Compound & System & Theory & Remark & Binding energy per pair of adjacent layers [meV/Å^2] \\
\hline
4L GaSe (stacking sequence AbbA CaaC AccA CbbC, from the bottom) & bottom-up stacking notation, uppercase anions & LDA & not checked against measurements; the LDA lacks long-range dispersion & 8.85 \\
6-layer stack of WSe2 in AbA BcB AbA BcB CaC AbA stacking & bottom-up stacking notation, uppercase anions & optB86b-vdW & not checked against measurements; sensitive to the choice of valence shells & 24.85 \\